Computed values

| Compound | Space group | Method | E<sub>vac</sub> − E<sub>F</sub> [eV] |
|---|---|---|---|
| (103) La<sub>3</sub>SnC surface | Pnma | r²SCAN | 2.92 |